Simulation summary

1. hydroxylated α-cristobalite SiO2(101) (single silanols, 4.9 OH/nm²), band of the antisymmetric C-H stretch of CH3 bonded to Si (6 modes per cell) at the reacting site after the step Hf-O-H* + SiMe3(NMe2) → Hf-O-SiMe3* + HNMe2 (earlier: HfCl4 binds at O-H and loses Cl as HCl, then H2O replaces the grafted group's Cl with OH, releasing HCl (three times)), lateral cell size 1.6 nm²: r2SCAN+rVV10 (remark: not checked against measurements; the product may have lower forms) integrated IR absorption intensity per cell, polarised along the surface normal 9.3 km/mol